formula; space group; case; method; remark; result
amorphous indium gallium zinc oxide with an atomic ratio of In:Ga:Zn = 1:4:1; -; "O atom (bonded to 3 Ga; 3.33 Å from the defect) at interstitial H (charge -1; as a hydroxyl; nearest metals Zn at 2.4 Å, Ga at 2.4 Å, Ga at 2.4 Å, Ga at 2.5 Å and Ga at 2.7 Å)"; r²SCAN; "not checked against measurements; a learned potential made the glass; metals trap two of the electrons, and in HSE06 such forms are almost never as stable as charge +1; includes a lasting rearrangement of the glass; without the cell's charged background, about 0.2 eV higher per unit of positive charge; with the core hole its sign may differ"; "O 1s XPS binding energy shift (initial-state approximation) referenced to the mean of all O sites in the defect-free film -0.31 eV; defect-induced initial-state shift in the O 1s binding energy of the same atom -0.62 eV"
gas-phase dissociative electron attachment e⁻ + IrCp(OH2) → Ir(OH2) + Cp⁻; -; -; CCSD(T)//ωB97X-D3(BJ); "not checked against measurements; includes a large, rough spin-orbit shift; a ground state's spin is unsure"; thermochemical reaction threshold ΔE(0 K) 1.77 eV
4H-SiC; -; Be_Si-Al_Si, 4H polytype, charge -1, spin 1, on the hexagonal site of Si and the hexagonal site of Si, about C1 symmetry, nucleus: C with 3 Si at 1.86 to 1.87 Å, with the most spin; HSE06; the ground state is unsure; "¹³C hyperfine tensor eigenvalue with the smallest absolute value 6.26 MHz; A(¹³C) principal value (second largest in magnitude) 7.38 MHz; A(¹³C) principal value (largest in magnitude) 78.5 MHz; core-polarization correction to the ¹³C Fermi-contact hyperfine coupling -27.7 MHz"
the reactant complex of the gas-phase protolysis Ti(CH3)Cl3 + H2O2 → Ti(OOH)Cl3 + CH4; -; singlet; ωB97X-D3(BJ); -; "r(H–C) for the bond made in the reaction 3.54 Å; MBO of the H–C bond that forms in the reaction 0.00"
adsorbate-free GaN(10-10); -; "band of the antisymmetric Ga-N stretch of N bonded to three Ga and Hf (the 3rd highest in wavenumber of 3 such; one mode per cell) at the reacting site after the step HfCl4 → HfCl3* + Cl*, computational cell 1.0 nm² in area"; rev-vdW-DF2; the product may have lower forms; mean internuclear distance r of the bonds taking part in the stretch 2.003 Å
anatase TiO2; I41/amd; F on O's site next to N on O's site, charge +1, spin 1/2, about Cs symmetry, nucleus: Ti with 4 O at 1.85 to 1.93 Å, 1 N at 2.00 Å and 1 F at 2.26 Å, 2.0 Å from the atom with the most spin; HSE06; this charge is never the stable one; "⁴⁷Ti Fermi contact term a_iso 4.91 MHz; ⁴⁷Ti anisotropic hyperfine coupling b (A∥ = a + 2b) 0.26 MHz; ⁴⁷Ti quadrupolar coupling constant 37.9 MHz; nuclear quadrupole coupling asymmetry η 0.15; Voronoi atomic spin population ρ -0.021 electrons; s-orbital spin population in the atom's PAW sphere -0.002 electrons"
single Zr atom adsorbed on Au(111); -; -; transition-state theory on PBEsol with r2SCAN+rVV10's prefactor; "the same calculation in r2SCAN+rVV10 missed its lab check on barriers; the adatom is metastable, as it's lower once it enters or rearranges the surface; the prefactor is assumed, and may be tenfold off"; "adatom-surface atom exchange rate per path at 25 °C 2.5e+06 s⁻¹; adatom-surface atom exchange rate per path at 100 °C 4.4e+07 s⁻¹; adatom-surface atom exchange rate per path at 250 °C 1.2e+09 s⁻¹; adatom-surface atom exchange rate per path at 400 °C 7.2e+09 s⁻¹"
defect complex V_In + 2 H near the heterointerface of an amorphous HfO2 film on amorphous In2O3; -; depth in a-In2O3 = 3.0 Å, relative to interface 1; HSE06; "one site in one model; includes a wider rearrangement of the stack; not checked against measurements"; total energy gain from adding 2 free H atoms, with the Fermi level at the bottom of the conduction band of amorphous In2O3 8.25 eV